[DFT-PBEsol] Cs2LiFeCl6 (space group Fm-3m) (remark: not the ground state): max. atomic spin moment ms = 3.846 μ_B